Calculated properties

A C interstitial in orthorhombic molybdenum nitride (MoN) (space group Pnma, no. 62) (another low site, C takes a site of N and pushes that atom out, C next to 1 N, host N displaced off the lattice sites, 0.52 Å from the nearest ideal N site) was studied in r²SCAN (remark: rough, from a coarse k-mesh), where its trace of the relaxation volume tensor equals 11.6 Å3.

Within r²SCAN+rVV10, the reaction N2H4 → NH2* + NH2* (dissociative adsorption) on bare Au(111) (1.16 nm² cell) (remark: this method missed its lab check on barriers) is found to have a forward reaction barrier from the adsorbed state of 1.42 eV, a TS energy vs. separated reactants of 0.55 eV and an Ea,rev of 0.05 eV.

a free-standing (101) film of 6 cation layers cut from anatase (I41/amd) TiO2 (2×1 cell, bare, doped with 1 Si for Ti per 39 Å² cell, dopants in the outermost cation layer) was studied in PBEsol on r²SCAN+rVV10 geometries (remark: not checked against measurements), where its solution energy (taking up α-cristobalite and giving off rutile TiO2) equals 0.875 eV per Si and its change in vacuum-level discontinuity on dopant incorporation (surface near the dopants minus remote surface) equals 0.18 eV.

A Na substitutional on Ca adjacent to a Na substitutional on Ca in cubic CaF2 (in its lowest form at each charge) was studied in HSE06 (remark: the spin is unsure; not checked against measurements), where its (+1/0) charge transition level above the VBM equals 0.70 eV, its ∂(ε(+1/0) − E_VBM)/∂P equals -16 meV/GPa and its pressure dependence of the (+1/0) level depth below EC, d(EC − ET)/dP equals 92 meV/GPa.

Within r²SCAN, an H atom (of a hydroxyl; nearest O at 0.990 and 1.66 Å; its O has Ga at 1.98 Å (which has 5 O), In at 2.03 Å (4 O)) at interstitial H (charge +1; as a hydroxyl; nearest metals In at 2.4 Å, Ga at 2.4 Å, Ga at 2.5 Å, In at 2.6 Å and In at 3.8 Å) in amorphous indium gallium oxide with an atomic In:Ga ratio of 1:1 (remark: such values missed their lab check, which had only other elements; a learned potential made the glass) is found to have a ²H quadrupole coupling constant C_Q of 0.210 MHz and a quadrupolar asymmetry parameter ηQ of 0.08.

Within r²SCAN ΔSCF on HSE06 geometries, an O atom (bonded to 3 Si at 1.73 to 1.96 Å; 0.4 Å from the defect's centre; 1.1 Å into the 4H-SiC from the interface) at a C vacancy (charge 0; 0.8 Å into the 4H-SiC from the interface) in a stack of SiO2 on 4H-SiC(11-20) (remark: atoms' shifts narrowly missed their lab check; one small model of the interface; atoms move off their sites) is found to have an EB(O 1s, with defect) − EB(O 1s, same atom without defect) of 1.05 eV.

Within ωB97M-V//ωB97X-D3(BJ), the gas-phase dissociation BCpMe2⁻ → BCpMe⁻ + CH3 (remark: not checked against measurements) is found to have a dissociation energy at 0 K of 3.01 eV.

Within r²SCAN+rVV10, a Pd substitutional on As in monoclinic As2Se3 (on the 4e site with 3 Se neighbours at a mean 2.42 Å) (remark: the spin is unsure) is found to have a N_unpaired (q = +1) of 0.0, a N_unpaired (q = 0) of 1, a N_unpaired (q = -3) of 0.0 and a Pd local moment for q = 0 (PAW sphere) of 0.31 Bohr magnetons.

a t-HfO2 (101) slab in vacuum (P42/nmc, 6 cation layers) (indexed on a 3.6 × 3.6 × 5.2 Å cell, bare, doped with 2 In for Hf and 1 O vacancy per 45 Å² cell, dopants in the second cation layer) was studied in PBEsol on r²SCAN+rVV10 geometries (remark: the same calculation in r2SCAN+rVV10 missed its lab check; the doped film is only metastable; the doped film is only metastable with the dopants in the middle; includes a rearrangement of a face with the dopants in the middle), where its In segregation energy relative to the film center, negative when favorable equals -0.393 eV per In.

Within PBEsol ΔSCF on r²SCAN geometries, a Pt substitutional on Hf in hafnium zirconium oxide (HfZrO4) (space group Pc, no. 7) (polar orthorhombic phase, Hf and Zr in alternate (001) planes, charge -4, atom: Pt with 3 O at 2.03 to 2.40 Å, 1 Hf at 2.61 Å and 2 Zr at 2.73 to 2.89 Å, part of the defect) (remark: such values missed their lab check, which had only other elements) is found to have a Pt 4f core-level binding energy shift relative to substitutional Pt on the Hf site in charge state -2 of -1.87 eV.

Within r²SCAN+rVV10, Mo on Mg's site in Mg3CdTe4 (space group P-43m) (an ordered alloy) (remark: the spin is unsure) is found to have a N_unpaired (q = +2) of 2, a N_unpaired (q = +1) of 3, a N_unpaired (q = -1) of 5, a Mo local moment for q = +2 (PAW sphere) of 1.78 Bohr magnetons, a Mo local moment for q = +1 (PAW sphere) of 2.54 Bohr magnetons and a Mo local moment for q = -1 (PAW sphere) of 3.70 Bohr magnetons.

Within r²SCAN+rVV10 on rev-vdW-DF2 geometries, an ordered monolayer of the aminosilane C22H49NSi (O-H* + R-SiMe2(NMe2) → O-SiMe2R* + HNMe2, R = octadecyl) on hydroxylated monoclinic ZrO2(-111) with 4.5 bridging OH per nm² (2.25 molecules per nm², 1 per cell) (remark: this kind of calculation missed its lab check; such changes were mostly too negative; includes a rearrangement of the surface) is found to have a vacuum level shift ΔE_vac on coating, excluding band bending of 0.16 eV.

An O atom (of a hydroxyl; neighbours Ga at 1.86 Å (which has 4 O), Ga at 2.00 Å (5 O); H at 0.979 Å; 0.98 Å from the defect) at interstitial H (charge -1; as a hydroxyl; nearest metals Ga at 2.4 Å, Ga at 2.6 Å, Ga at 2.9 Å, Zn at 3.0 Å and Ga at 3.1 Å) in amorphous gallium zinc oxide with an atomic Ga:Zn ratio of 2:1 was studied in r²SCAN (remark: not checked against measurements; a learned potential made the glass; metals trap two of the electrons; without the cell's charged background, about 0.2 eV higher per unit of positive charge; with the core hole its sign may differ), where its O 1s binding energy shift without final-state effects, relative to the O average in the defect-free film equals 0.96 eV and its initial-state ΔBE(O 1s) vs. the same atom without the defect equals 0.62 eV.

Within r²SCAN, cubic ruthenium silicide (RuSi) (space group Pm-3m, no. 221) (in biaxial tension in (110), equal strains in the plane, free along its normal) (remark: run without spin, though a magnetic state lies lower at the highest stress) is found to have an interatomic distance of the Ru-Ru neighbours stretched most by the load at 0% biaxial strain of 2.913 angstrom, an interatomic distance of the Ru-Ru neighbours stretched most by the load at 0.8% biaxial strain of 2.936 angstrom, an interatomic distance of the Ru-Ru neighbours stretched most by the load at 2% biaxial strain of 2.971 angstrom and an interatomic distance of the Ru-Ru neighbours stretched most by the load at 4% biaxial strain of 3.030 angstrom.

An F atom (bonded to 2 Al of the surface) of reacted NF3 (split into N (on Al) and 3 × F (on Al)) on bare Al(111) (coverage 0.91 per nm²) was studied in r²SCAN ΔSCF on r²SCAN+rVV10 geometries (remark: its lab check passed, but had no case like this; other products may be lower), where its F 1s binding energy (referenced to the Fermi level, calibrated to one measured line) equals 686.03 eV.

Within r²SCAN-D4/SMD//B3LYP-D4, the aqueous cleavage of the Si-O bond of SiF3-OSiH3 (a cluster model of SiO2) by OH⁻ (1 further explicit water, etchant at 1 mol/L, associative path) (remark: this method missed its lab check; the change with temperature is unreliable; with so few waters the barrier may be far off) is found to have a log10 of the per-bond transition state theory rate in s⁻¹ at 80 °C in 1 M etchant of 1.4.

An O atom (bonded to 1 In and 2 Ga; 3.54 Å from the defect) at interstitial H (charge -1; as a hydroxyl; nearest metals Ga at 2.3 Å, Zn at 2.6 Å, In at 2.7 Å, Ga at 2.7 Å and Ga at 3.0 Å) in amorphous indium gallium zinc oxide with an atomic ratio of In:Ga:Zn = 3:2:1 was studied in HSE06 on r²SCAN geometries (remark: such values missed their lab check; a learned potential made the glass; it may ionize in a larger cell; metals trap two of the electrons, and in HSE06 such forms are almost never as stable as charge +1), where its ¹⁷O C_Q equals 5.62 MHz.

An Ir interstitial in β-Si3N4 (charge +1, spin 1, about S6 symmetry, nucleus: Ir with 6 N at 2.46 Å and 6 Si at 2.81 Å, part of the defect and with the most spin) was studied in PBEsol on HSE06 geometries, where its atomic spin population (Voronoi partitioning) equals 1.444 electrons.

a Ga vacancy near the interface of HfO2 on GaAs(110) (3.3 Å into the GaAs from interface 2, the lower (110) face of GaAs against HfO2, at a site bonded to 4 As, Fermi level at the VBM of GaAs, against α-Ga) was studied in HSE06 (remark: one site in one model; the defect moves or rebonds away from this site; not converged with the cell's size; a hybrid's energy for a metal is a doubtful reference; not checked against measurements), where its ΔHf (q = +3) equals 2.60 eV.

Within harmonic transition-state theory on r²SCAN+rVV10//rev-vdW-DF2, the dissociation of adsorbed SiH2I2 into adsorbed SiHI2 and adsorbed H on the Si-terminated (011) surface of PtSi (b < a < c setting) precovered with 6.3 I per nm² (1.58 nm² cell) (remark: the same calculation in rev-vdW-DF2 missed its lab check on clean surfaces' barriers) is found to have a log10 of the unblocked reaction probability per gas-surface encounter at 300 °C (no blocking by the layer) of -17.2.

Within PBEsol on HSE06 geometries, an In substitutional on Sn adjacent to a Ga substitutional on Sn in cassiterite (SnO2) (charge -1, spin 1/2, about Cs symmetry, nucleus: Sn with 6 O at 2.04 to 2.07 Å, 4.78 Å from the atom with the most spin) is found to have an atomic spin population (Voronoi partitioning) of -0.001 electrons.

Within r²SCAN on HSE06 geometries, a Mg-site vacancy adjacent to an Al substitutional on Mg in cubic magnesium oxide (MgO) (space group Fm-3m, no. 225) (charge +1, spin 1, about C2v symmetry, nucleus: O with 5 Mg at 2.02 to 2.06 Å, 3.05 Å from the atom with the most spin, mean of 2 alike) (remark: in a test radical the isotropic part was over 25% off the all-electron value) is found to have a Fermi contact hyperfine coupling a_iso of ¹⁷O of -5.92 MHz and an axial component of the ¹⁷O hyperfine tensor, (A∥ − A_iso)/2 of -3.84 MHz.

thermal ALD of Cu on Cu(111) from Cu(acac)2, then O2 (doses: 10 Pa for 2 s then 100 Pa for 10 s, with 5 s purges, acac: acetylacetonate) was studied in a mean-field microkinetic model on RPBE//rev-vdW-DF2 (worse than guessing on published processes) (remark: this model missed its lab check; the growth of metal is probably false, as such processes give oxides; the precursor already loosens a ligand as it lands; the model has no sink for the precursor's carbon, so any that stays limits growth; saturation is unsure, as dense layers rebuild the surface; no growth of Cu; that may be false, as this functional puts deposition too far uphill), where its net number of Cu atoms deposited per unit area per cycle at 400 °C equals 0.00 atoms/nm².

Within HISS, a (V_S + 2H) defect near the interface of amorphous SiO2 with a MoS2 monolayer (1.5 Å into the monolayer MoS2 from interface 1) (remark: one site in one model; not checked against measurements) is found to have an energy required to remove 2 H as free atoms, with the charge staying at +1 of 5.93 eV, an energy required to remove 2 H as free atoms, with the charge staying at 0 of 4.89 eV, a binding energy (positive if bound) relative to 2 free H atoms (Fermi level at the VBM of monolayer MoS2) of 6.18 eV and a binding energy (positive if bound) relative to 2 free H atoms (Fermi level at mid-gap of monolayer MoS2) of 4.89 eV.